compound & symmetry & observed & method & energy above the hull (EAH) [meV atom⁻¹] & crystal binding energy relative to isolated atoms [eV atom⁻¹] & mass per unit volume [g/cm^3] \\
\hline
NaY(SO4)2 (sodium yttrium sulfate) & P2_1/m, monoclinic & density 3.311 g/cm³ (monoclinic, X-ray density, powder XRD) & r²SCAN & 0.0 & 5.06 & 3.32 \\